First-principles data

At the r²SCAN+rVV10 level, polar orthorhombic (Pca21) Hf0.5Zr0.5O2 with La on 3.12% of the cation sites and H on 1.56% of the anion sites (stress-free, one quasi-random Zr16Hf15LaO63H cell) (remark: not checked against measurements) shows an isotropic aggregate bulk modulus, (K_V + K_R)/2 of 213 GPa and a shear modulus (Voigt–Reuss–Hill average) of 110 GPa.
At the HSE level, Hf0.5Zr0.5O2:(Al,P) in the polar Pca2₁ phase, on 3.12% and 3.12% of cation sites respectively (stress-free, Hf15Zr15AlPO64 SQS supercell, one configuration) (remark: not checked against measurements; uncertain, as one strain is very soft) shows an isotropic aggregate bulk modulus, (K_V + K_R)/2 of 172 GPa and a shear modulus (Voigt–Reuss–Hill average) of 84 GPa.
At the GGA-PBEsol level, polar Pca2₁ ZrO2 with cation-site Y and anion-site Cl fractions of 6.25% and 3.12% respectively (stress-free, Zr30Y2O62Cl2 SQS supercell, one configuration) (remark: not checked against measurements) shows an isotropic aggregate bulk modulus, (K_V + K_R)/2 of 189 GPa and a shear modulus (Voigt–Reuss–Hill average) of 95 GPa.
At the r²SCAN+rVV10 level, HfO2:(Y,P) in the polar Pca2₁ phase, on 6.25% and 6.25% of cation sites respectively (stress-free, Hf28Y2P2O64 SQS supercell, one configuration) (remark: not checked against measurements) shows an isotropic aggregate bulk modulus, (K_V + K_R)/2 of 175 GPa and a shear modulus (Voigt–Reuss–Hill average) of 69 GPa.